Calculated properties

Compound & System & Theory & Shortest P-Si distance [Å] & Shortest P-Ti distance [Å] & Bader charge of the P solute [e] & Expansion normal to the boundary, relative to the clean one [Å] \\
\hline
P substituting for Ti at the (011) twin boundary in C54 TiSi2 & 0.88 solute atoms per nm², with a the shortest axis and c the longest & DFT-r2SCAN & 2.29 & 2.71 & -0.99 & 0.04 \\